DFT results

formula  symmetry  case  method  result  measured
Pt3Si (platinum silicide)  Cmcm  (010) facet  r2SCAN  surface energy 1.70 J/m²  -
HfSiSe  P4/nmm  -  r2SCAN  density 8.20 g/cm3; crystal binding energy relative to isolated atoms 5.62 eV per atom; DOS at the Fermi level 0.167 per eV per atom  density 8.65 g/cm³ (tetragonal, X-ray density)
Cr-Mn compound Cr8Mn  I4/mmm  -  PBEsol  ΔEf 0.01 eV per atom  -
ω-Zr  -  -  r2SCAN  DOS at the Fermi level 0.855 per eV per atom  -
Heusler AlTiPd2  -  -  r2SCAN  density 7.98 g/cm3; energy above the lowest-energy combination of other phases -28 meV per atom; crystal binding energy relative to isolated atoms 4.89 eV per atom; DOS at the Fermi level 0.82 per eV per atom  -
Al2SnO4 (aluminum tin oxide)  Ama2  -  r2SCAN  density 3.99 g/cm3; energy above the lowest-energy combination of other phases 79 meV per atom; crystal binding energy relative to isolated atoms 5.79 eV per atom  -
Al17O28As  R3  -  r2SCAN  density 3.77 g/cm3; energy above the lowest-energy combination of other phases 44 meV per atom; crystal binding energy relative to isolated atoms 6.24 eV per atom  -
L21 SnHfPd2  -  (331) facet  PBEsol  surface energy 1.52 J/m²  -
GeSi19C20  Pm  -  r2SCAN+rVV10  modulus of rigidity 199 GPa; elastic modulus 462 GPa  -
Rh-Pd-Cu-Be compound RhPdCu3Be5  R3m  -  HSE06+D3  total magnetic moment per atom 0.00 μB/atom  -
TiTa2Si6 (titanium tantalum silicide)  C222  -  r2SCAN+rVV10  total magnetic moment per atom 0.00 μB/atom  -
Zn2InNbN4  Pmn21  -  r2SCAN+rVV10  B0 159 GPa  -
MgZnAl4O8 (magnesium zinc aluminum oxide)  R-3m  -  r2SCAN  theoretical band gap 5.09 eV  -
CuNbO3 (copper niobium oxide)  R3c  (11-20) facet  r2SCAN  surface energy 1.03 J/m²  -
KCuTe (potassium copper telluride)  P63/mmc  -  the study of doping limits (r2SCAN, against HSE06's band edges)  p-type doping limit above the VBM -1.24 eV; CBM energy minus n-type Fermi-level pinning energy 1.16 eV  -
InSc8Se6S6  C2/m  -  r2SCAN  ΔEf -1.94 eV per atom  -
Ru2Ga2Ge (ruthenium gallium germanide)  I4mm  -  r2SCAN  total magnetic moment per atom 0.00 μB/atom  -
CaSnTe2 (calcium tin telluride)  P-3m1  -  HSE06+D3  V/N 31.0 Å³/atom  -
BiPdTe  P213  -  r2SCAN  modulus of rigidity 31 GPa; elastic modulus 82 GPa  -
Mg15NiO16  P42/mmc  -  r2SCAN0  density 3.78 g/cm3; energy above the lowest-energy combination of other phases 766 meV per atom  -
Ag3Al5S9 (silver aluminum sulfide)  P21  -  DD-r2SCANH with spin-orbit coupling  theoretical band gap 3.70 eV  -
ThHfO4 (thorium hafnium oxide)  P2/c  -  r2SCAN+rVV10  density 9.77 g/cm3; energy above the lowest-energy combination of other phases 51 meV per atom; crystal binding energy relative to isolated atoms 8.08 eV per atom  -
Na2Zr7N10 (sodium zirconium nitride)  C2/m  -  a learned potential, on a structure that the potential relaxed and DFT didn't  volume after relaxation with a machine-learning interatomic potential instead of DFT 13.79 Å³/atom; energy of formation ΔEf from a machine-learned interatomic potential at the geometry optimized with that potential rather than DFT -1.512 eV per atom; ML-potential decomposition energy (negative if stable, structure relaxed by the potential and not by DFT) 58 meV per atom  -
NbPdAs8  P-31c  neutral Nb vacancy, Nb-rich  r2SCAN+rVV10  defect formation enthalpy ΔHf 2.46 eV  -
K2Cu2Pt3S8  C2/m  -  r2SCAN  V/N 22.3 Å³/atom  -
CsZr9Se12 (cesium zirconium selenide)  P-62m  treated as non-magnetic  r2SCAN  density 5.54 g/cm3; crystal binding energy relative to isolated atoms 5.27 eV per atom; DOS at the Fermi level 1.017 per eV per atom  -
NaH2S3  P1  -  r2SCAN+rVV10  density 1.74 g/cm3; energy above the lowest-energy combination of other phases 34 meV per atom; crystal binding energy relative to isolated atoms 2.92 eV per atom  -
Zr3CN2  I4/mmm  -  r2SCAN  B0 252 GPa  -
NaSnP (sodium tin phosphide)  P63mc  -  r2SCAN+rVV10  density 3.70 g/cm3; energy above the lowest-energy combination of other phases 35 meV per atom; crystal binding energy relative to isolated atoms 3.07 eV per atom  -
Zr2GaSi3  Amm2  -  r2SCAN  B0 127 GPa  -
PbSi23  P3m1  -  r2SCAN  modulus of rigidity 64 GPa; elastic modulus 156 GPa  -
GaAlO3 (gallium aluminum oxide)  R3c  -  r2SCAN  density 5.32 g/cm3; energy above the lowest-energy combination of other phases 15 meV per atom; crystal binding energy relative to isolated atoms 5.67 eV per atom  -